Calculated properties

crystal, space group, theory, result
N₄NbTi₃, Pm3̄m, DFT (r2SCAN), "r2SCAN pairing gap variation over the Fermi surface, with spin-orbit correction if any 43 %; defect-free London length λ_L calculated with r2SCAN, including the spin-orbit correction if any 35 nm; clean-limit coherence length (r2SCAN, with any SOC correction) 19 nm; λ⟨ω²⟩ (r2SCAN, with any SOC correction) 1316 meV²; logarithmic average phonon frequency ω_log 24.5 meV"
CCaN₂Nb₂, P3̄m1, DFT (r2SCAN), "r2SCAN pairing gap variation over the Fermi surface, with spin-orbit correction if any 22 %; defect-free London length λ_L calculated with r2SCAN, including the spin-orbit correction if any 78 nm; clean-limit coherence length (r2SCAN, with any SOC correction) 39 nm; λ⟨ω²⟩ (r2SCAN, with any SOC correction) 924 meV²; logarithmic moment ω_log of the Eliashberg spectral function at the r2SCAN level, after any spin-orbit correction 20.8 meV"
C₃Nb₂Ti, Immm, DFT (r2SCAN), "r2SCAN pairing gap variation over the Fermi surface, with spin-orbit correction if any 35 %; defect-free London length λ_L calculated with r2SCAN, including the spin-orbit correction if any 41 nm; clean-limit coherence length (r2SCAN, with any SOC correction) 79 nm; λ⟨ω²⟩ (r2SCAN, with any SOC correction) 1324 meV²; logarithmic average phonon frequency ω_log 33.6 meV"
MoNb₂Se, P4mm, DFT (r2SCAN), "r2SCAN pairing gap variation over the Fermi surface, with spin-orbit correction if any 83 %; defect-free London length λ_L calculated with r2SCAN, including the spin-orbit correction if any 96 nm; clean-limit coherence length (r2SCAN, with any SOC correction) 20 nm; λ⟨ω²⟩ (r2SCAN, with any SOC correction) 288 meV²; logarithmic moment ω_log of the Eliashberg spectral function at the r2SCAN level, after any spin-orbit correction 14.1 meV"
GeN₂Zr₃, P6₃/mmc, DFT (r2SCAN), "r2SCAN pairing gap variation over the Fermi surface, with spin-orbit correction if any 47 %; defect-free London length λ_L calculated with r2SCAN, including the spin-orbit correction if any 60 nm; ξ_0 (clean limit) 167 nm; λ⟨ω²⟩ (r2SCAN, with any SOC correction) 601 meV²; logarithmic moment ω_log of the Eliashberg spectral function at the r2SCAN level, after any spin-orbit correction 22.1 meV"
N₃YZr₂, I4/mmm, DFT (r2SCAN), "r2SCAN pairing gap variation over the Fermi surface, with spin-orbit correction if any 38 %; λ_L (clean limit) 41 nm; clean-limit coherence length (r2SCAN, with any SOC correction) 85 nm; λ⟨ω²⟩ (r2SCAN, with any SOC correction) 961 meV²; logarithmic moment ω_log of the Eliashberg spectral function at the r2SCAN level, after any spin-orbit correction 29.0 meV"
CMoTc₆, P3m1, DFT (r2SCAN), "r2SCAN pairing gap variation over the Fermi surface, with spin-orbit correction if any 32 %; defect-free London length λ_L calculated with r2SCAN, including the spin-orbit correction if any 52 nm; clean-limit coherence length (r2SCAN, with any SOC correction) 22 nm; λ⟨ω²⟩ (r2SCAN, with any SOC correction) 446 meV²; logarithmic moment ω_log of the Eliashberg spectral function at the r2SCAN level, after any spin-orbit correction 17.6 meV"
In3O, P-3m1, DFT (r2SCAN), "r2SCAN pairing gap variation over the Fermi surface, with spin-orbit correction if any 92 %; defect-free London length λ_L calculated with r2SCAN, including the spin-orbit correction if any 41 nm; clean-limit coherence length (r2SCAN, with any SOC correction) 286 nm; λ⟨ω²⟩ (r2SCAN, with any SOC correction) 92 meV²; logarithmic moment ω_log of the Eliashberg spectral function at the r2SCAN level, after any spin-orbit correction 6.4 meV"
InTi3N2, P63/mmc, DFT (r2SCAN), "r2SCAN pairing gap variation over the Fermi surface, with spin-orbit correction if any 46 %; defect-free London length λ_L calculated with r2SCAN, including the spin-orbit correction if any 90 nm; clean-limit coherence length (r2SCAN, with any SOC correction) 29 nm; λ⟨ω²⟩ (r2SCAN, with any SOC correction) 1093 meV²; logarithmic moment ω_log of the Eliashberg spectral function at the r2SCAN level, after any spin-orbit correction 32.6 meV"
CuGe₃La₂, P6̄m2, DFT (r2SCAN), "r2SCAN pairing gap variation over the Fermi surface, with spin-orbit correction if any 115 %; defect-free London length λ_L calculated with r2SCAN, including the spin-orbit correction if any 75 nm; clean-limit coherence length (r2SCAN, with any SOC correction) 101 nm; λ⟨ω²⟩ (r2SCAN, with any SOC correction) 112 meV²; logarithmic moment ω_log of the Eliashberg spectral function at the r2SCAN level, after any spin-orbit correction 6.2 meV"
RuTcY, Cmcm, DFT (r2SCAN), "r2SCAN pairing gap variation over the Fermi surface, with spin-orbit correction if any 48 %; defect-free London length λ_L calculated with r2SCAN, including the spin-orbit correction if any 67 nm; clean-limit coherence length (r2SCAN, with any SOC correction) 90 nm; λ⟨ω²⟩ (r2SCAN, with any SOC correction) 173 meV²; logarithmic moment ω_log of the Eliashberg spectral function at the r2SCAN level, after any spin-orbit correction 14.2 meV"
ω-Zr, -, DFT (r2SCAN), "r2SCAN pairing gap variation over the Fermi surface, with spin-orbit correction if any 40 %; defect-free London length λ_L calculated with r2SCAN, including the spin-orbit correction if any 62 nm; clean-limit coherence length (r2SCAN, with any SOC correction) 178 nm; λ⟨ω²⟩ (r2SCAN, with any SOC correction) 149 meV²; logarithmic average phonon frequency ω_log 14.9 meV"
C₃N₂Nb₂Ti₃, P3̄m1, DFT (r2SCAN), "r2SCAN pairing gap variation over the Fermi surface, with spin-orbit correction if any 36 %; defect-free London length λ_L calculated with r2SCAN, including the spin-orbit correction if any 71 nm; clean-limit coherence length (r2SCAN, with any SOC correction) 25 nm; λ⟨ω²⟩ (r2SCAN, with any SOC correction) 1264 meV²; logarithmic moment ω_log of the Eliashberg spectral function at the r2SCAN level, after any spin-orbit correction 31.0 meV"
La2ZnO2, I4/mmm, DFT (r2SCAN), "r2SCAN pairing gap variation over the Fermi surface, with spin-orbit correction if any 62 %; defect-free London length λ_L calculated with r2SCAN, including the spin-orbit correction if any 75 nm; clean-limit coherence length (r2SCAN, with any SOC correction) 94 nm; electron–phonon coupling constant times mean square phonon energy 321 meV²; logarithmic moment ω_log of the Eliashberg spectral function at the r2SCAN level, after any spin-orbit correction 12.3 meV"
ScZr3N4, Pm-3m, DFT (r2SCAN), "r2SCAN pairing gap variation over the Fermi surface, with spin-orbit correction if any 58 %; defect-free London length λ_L calculated with r2SCAN, including the spin-orbit correction if any 32 nm; clean-limit coherence length (r2SCAN, with any SOC correction) 150 nm; λ⟨ω²⟩ (r2SCAN, with any SOC correction) 1085 meV²; logarithmic average phonon frequency ω_log 34.7 meV"
BNTi₂, Cmcm, DFT (r2SCAN), "r2SCAN pairing gap variation over the Fermi surface, with spin-orbit correction if any 251 %; λ_L (clean limit) 61 nm; clean-limit coherence length (r2SCAN, with any SOC correction) 1173 nm; λ⟨ω²⟩ (r2SCAN, with any SOC correction) 760 meV²; logarithmic moment ω_log of the Eliashberg spectral function at the r2SCAN level, after any spin-orbit correction 34.9 meV"